ordered Mg0.5Zn0.5Se (P-4m2, #115), molybdenum dopant on a magnesium site, an ordered alloy | DD-RSH-CAM | nearest-neighbour distance dNN of Mo (neighbour: Se), charge -1: 2.63 Å | off-center displacement of Mo (charge state -1): 0.11 Å